Computed values

[GGA-PBEsol] KLiTa2O6 (R3): average electron effective mass = 1.12 m₀
[RPBE] orthorhombic Ti₃HfO₈ (C222): average electron effective mass = 0.77 m₀
[r²SCAN] orthorhombic In₂Sc₂YN₅ (Amm2): average electron effective mass = 0.34 m₀
[r2SCAN+D3(BJ)] rhombohedral Al₂YLaO₆ (R32): average electron effective mass = 1.16 m₀